orthorhombic Co₇Fe₃Pd₂ (space group Pmmm, orthorhombic), neutral Pd antisite on the Fe site (Pd_Fe) (next to 8 Co and 4 Fe), 36-atom simulation cell | PBEsol | average DOS within approximately ±0.4 eV of the Fermi level: 0.971 states/eV per atom | spin polarization P close to the Fermi level: -55.21 % | net μ_spin per cell: 59.07 Bohr magnetons | maximum atom-resolved spin moment: 2.814 Bohr magnetons
tetragonal AuBa₂ (space group I4/mcm, tetragonal), (100) face, 7.8 Å thick film | r²SCAN+rVV10 | work function Φ: 2.41 eV
tetragonal Ga₄Ni₃RuY₂ (space group P4̄m2, tetragonal) | r2SCAN | lattice parameter a: 4.137 Å | c: 9.580 Å
Nb6TeSe (space group Pm-3) | mBEEF | E_form: -0.21 eV atom⁻¹
tetragonal CoRuSi₂Y₂ (space group P4̄m2, tetragonal), neutral H at an interstitial site (Hᵢ), 24-atom simulation cell | MVS | average DOS within approximately ±0.4 eV of the Fermi level: 0.521 states/eV per atom
tetragonal Al₂MoO₆ (space group P4₂/mnm, tetragonal), (001) face, 12.9 Å thick film | HSE06 | surface energy γ: 1.44 J/m2
Rb2MgHF3 (space group Immm), (100) surface, 10.1 Å film | r²SCAN+rVV10 | VBM depth below vacuum: 4.81 eV
orthorhombic zirconium pentatelluride (space group Cmcm, orthorhombic), Cl on the Te site (Cl_Te) (next to 4 Te and 2 Zr), 1 out of 30 | r²SCAN+D3(BJ) | lattice parameter a: 3.975 Å | unit-cell edge length b: 14.67 Å | c: 13.84 Å | average bond length at the dopant site (6 nearest neighbors): 3.131 Å | ΔV_atom/V_atom: -0.422 %
anatase (titanium dioxide), As on the O site (As_O), 1 out of 20 | GW (G₀W₀@r²SCAN) | theoretical maximum bandgap in the neighbourhood of the Fermi energy: 1.687 eV | theoretical gap between the highest occupied and lowest unoccupied levels: 1.687 eV; vs observed: undoped TiO2 (anatase, I41/amd): band gap = 3.2 eV (bulk)
monoclinic Al₃GaIn₂N₇Y (space group Cm, monoclinic) | optPBE-vdW (remark: doubtful) | hole effective mass (harmonic mean over directions): 0.724 m0
Cu₄NiPt₄, (001) surface slab, ~7 Å thick, indexed on the ordered crystal's axes, outermost Cu replaced by Li | r2SCAN | work function Φ: 4.20 eV
Rh3Ni7 (space group C2/m) | MACE-MPA-0 (machine-learned potential) (remark: without LO-TO splitting) | top zone-centre optical mode: 231 cm⁻¹
orthorhombic RhTi₇ (space group Immm, orthorhombic), (010) face, 11.2 Å thick film | HSE06 | theoretical E_gap: 0.00 eV
CaMgO2, (010) film, about 9 Å thick, with Cu for the outermost Mg | r2SCAN | maximum atom-resolved spin moment: 0.615 Bohr magnetons
La2BiTe (space group I41/amd), (101) surface, 11.6 Å film | r²SCAN+SOC | average DOS within approximately ±0.2 eV of the Fermi level: 0.443 states/eV per atom
AuCuSi (space group F-43m), Co substituting for Cu, 1 in 8 | AM05 | average DOS within approximately ±0.4 eV of the Fermi level: 0.397 states/eV per atom